RuP4 (ruthenium phosphide) (C2221) | r²SCAN | modulus of rigidity (G) 118 GPa | E 283 GPa
Ag4SiO4 (P42/n) | r²SCAN | modulus of rigidity (G) 12 GPa | E 34 GPa
Na5Pd2Tl5 intermetallic (R-3m) | r²SCAN | modulus of rigidity (G) 14 GPa | E 36 GPa
Sr2LaTa3O11 (Immm) | r²SCAN | modulus of rigidity (G) 73 GPa | E 185 GPa
CaGeN (P-3m1) | r²SCAN | modulus of rigidity (G) 42 GPa | E 106 GPa
ordered Mg1.5Hg0.5Pt (P4/mmm) | r²SCAN | modulus of rigidity (G) 34 GPa | E 90 GPa
PbCu2Te2S (Imm2) | r²SCAN | modulus of rigidity (G) 16 GPa | E 43 GPa
V4SiC2 (Cmcm) | r²SCAN | modulus of rigidity (G) 127 GPa | E 324 GPa